DFT results

Calculations on Cl$_{\mathrm{Ge}}$ in trigonal As$_{2}$Ge$_{2}$Te$_{5}$ in P-3m1 (site fraction 1/8) with SCAN yield a computed gap between filled and empty levels of 0.000 eV. With PBEsol+D3(BJ), we obtain for neutral Va$_{\mathrm{H}}$ (3-fold site) in triclinic CsHP in P1 (calculated in a cell of 36 atoms) a computed gap between filled and empty levels of 0.661 eV. With r2SCAN, we obtain for Si$_{\mathrm{O}}$ (site 1 of 2) in rhombohedral CaNi$_{4}$O$_{8}$ in R-3m (site fraction 1/16) (remark: doubtful: the moment doesn't fit the electron count, so bands are partly filled on this k-mesh) a computed gap between filled and empty levels of 0.000 eV. Calculations on P$_{\mathrm{O}}$ (next to 1 Te) in γ-O$_{2}$Te (doped with 6.25% phosphorus) with HSE06 yield a computed gap between filled and empty levels of 1.660 eV, a net spin moment of the cell of 1 μB and a largest spin moment on one atom of 0.540 μB. Calculations on a neutral Sb vacancy (site 1 of 5) in Bi5Sb7 in Cm (36-atom cell) with HSE06 yield a computed gap between filled and empty levels of 0.000 eV. Calculations on neutral Cd$_{\mathrm{i}}$ in trigonal ordered Mg$_{0.125}$Cd$_{0.5}$Zn$_{0.375}$O in P3m1 (calculated in a cell of 48 atoms) with vdW-DF2 yield a computed gap between filled and empty levels of 0.000 eV. With HISS, we obtain for neutral O$_{\mathrm{i}}$ in monoclinic ordered Ga$_{3.5}$Al$_{0.5}$N$_{3}$P in Pm (calculated in a cell of 32 atoms) a computed gap between filled and empty levels of 1.244 eV. Calculations on chalcopyrite Sb$_{2}$SnZn with v2-sregTM yield a computed gap between filled and empty levels of 0.137 eV. Calculations on neutral Va$_{\mathrm{Ge}}$ (next to 3 Ge and 1 Si) in monoclinic Ge$_{5}$Si$_{8}$Sn in Cm (calculated in a cell of 42 atoms) with r2SCAN (remark: doubtful: the moment doesn't fit the electron count, so bands are partly filled on this k-mesh) yield a computed gap between filled and empty levels of 0.000 eV. Calculations on Pt$_{\mathrm{Li}}$ in ferroelectric LiNbO$_{3}$ in R3c (site fraction 1/14) with sX-LDA yield a computed gap between filled and empty levels of 1.340 eV, a net spin moment of the cell of 1 μB and a largest spin moment on one atom of 0.834 μB. With PBEsol, we obtain for neutral Va$_{\mathrm{Sn}}$ (site 2 of 2) in monoclinic Ge$_{5}$Sn in Cm (calculated in a cell of 36 atoms) a computed gap between filled and empty levels of 0.000 eV. Calculations on tetragonal As$_{3}$In$_{4}$N in P-4m2 with HISS yield a computed gap between filled and empty levels of 0.134 eV.